Calculated properties

Crystal	Space group	Case	Functional	Remark	Result	experiment
sulvanite-type Cu₃TaS₄	No. 215	-	r2SCAN meta-GGA	-	magnetization M 0.0 μ_B/atom	-
rhombohedral Sr₃Ca₃CuNi₄O₁₅	No. 146	-	HSE06 hybrid DFT	-	calculated direct band gap 2.74 eV	-
Cd2In2Se5	Pm	-	r²SCAN+rVV10	-	cell volume per atom 28 Å³ per atom	-
trigonal Pa₂ZrN₃(101̄2) surface	No. 164	-	r2SCAN meta-GGA	-	meta-GGA (r2SCAN) adsorption energy for *N -1.46 eV	-
cubic CaGd₂O₄	No. 227	Hᵢ center	r2SCAN meta-GGA	-	single-atom hydrogen binding energy in the host -2.27 eV; relaxation volume of one H interstitial 2.9 Å3; change in total magnetic moment of the cell on adding one H atom 1 Bohr magnetons	-
tetragonal Cs₄TaV₂PN₈	No. 122	-	r2SCAN meta-GGA	-	electronic dielectric permittivity εel (r2SCAN meta-GGA) 7.80	-
orthorhombic CsAgHfSe₂S	No. 62	-	r²SCAN+rVV10	another defect is cheaper	formation energy of the most stable exchange antisite pair 1.66 eV	-
tetragonal La₂Ac₂AlN₃	No. 107	-	r2SCAN meta-GGA	-	bulk modulus 81 GPa	-
CsCl-type CaPd	Pm-3m	(111) surface	r2SCAN meta-GGA	-	work function 3.1 eV	-
monoclinic NaSiBO₄	No. 9	-	r2SCAN meta-GGA	-	magnetization M 0.0 μ_B/atom	-
rhombohedral MoHg₆As₇P₇	No. 146	-	HSE06 hybrid DFT	-	calculated direct band gap 0.53 eV	-
NaAu2	Fd-3m	-	r²SCAN-L	-	magnetization M 0.0 μ_B/atom	-
tetragonal BaLa₉Ge₂S₈	No. 129	-	r2SCAN meta-GGA	-	surface energy for the energetically favored orientation and termination 0.38 J/m2; work function ϕ of the energetically favoured termination of the easiest-to-form crystal face 1.21 eV	-
tetragonal CuAlSi₂P₄	No. 111	-	r2SCAN meta-GGA	-	ρ 3.05 g/cc; E_compound − E_competing phases 36 meV/atom; cohesive energy of the solid 4.17 eV per atom	-
tetragonal K₃DySc₂O₆(103) surface	No. 122	-	r2SCAN meta-GGA	4f levels left out	semilocal electron affinity χ = E_vac − EC 0.38 eV; ionization energy (IE) calculated with a semilocal XC functional 4.36 eV	-
tetragonal CsIr₄Al₃Sb	No. 129	-	r²SCAN+rVV10	metallic, and in good metals electrons carry most of the heat	Debye average elastic wave velocity (vm) 1.66 km/s; fastest elastic wave speed in any crystal direction 4.87 km/s; minimum acoustic velocity v_min over all propagation directions 1.12 km/s; polycrystalline acoustic impedance 34.1 MRayl; κ_min (Cahill, 300 K) 0.52 W/m-K	-
NiAl3V4O16	P-1	-	r²SCAN+U	the magnetic order is undecided	maximum local moment m_max 1.00 Bohr magnetons	-
YPtNbO6	Pna21	-	r2SCAN meta-GGA	-	ΔEf -2.5 eV per atom	-
orthorhombic Ta₃OsSi₃	No. 63	-	r2SCAN meta-GGA	-	bulk modulus 236 GPa	-
tetragonal NaLiLaRuSi	No. 129	-	a learned potential, on a structure that the potential relaxed and DFT didn't	-	mean atomic volume of the structure optimised with a machine-learned potential and not with DFT 24.68 Å³ per atom; energy of formation ΔEf from a machine-learned interatomic potential at the geometry optimized with that potential rather than DFT -0.395 eV per atom; MLIP energy above competing phases (MLIP-relaxed structure, no DFT relaxation) 77 meV/atom	-
rhombohedral NaCu₂Sn	No. 166	-	r²SCAN+rVV10	-	ρ 5.10 g/cc; E_compound − E_competing phases 121 meV/atom; cohesive energy of the solid 3.23 eV per atom; DOS at the Fermi level 0.29 per eV per atom	-
rhombohedral LaCu₃S₃	No. 148	-	HSE06+D3	-	calculated E_gap 2.1 eV	-
L11 PtCu	No. 166	-	r2SCAN meta-GGA	-	ρ 15.77 g/cc; E_compound − E_competing phases -24 meV/atom; cohesive energy of the solid 4.97 eV per atom; DOS at the Fermi level 0.38 per eV per atom	PtCu (hongshiite, R-3m): density 15.63 g/cm³
orthorhombic ScCoC₂(100) surface	No. 38	-	RPBE	-	energy of carbon adsorption with the revised Perdew–Burke–Ernzerhof (RPBE) functional 2.35 eV; RPBE adsorption energy of CH₃ 0.03 eV; DFT-RPBE adsorption energy of atomic carbon minus that of CH₃ 2.32 eV	-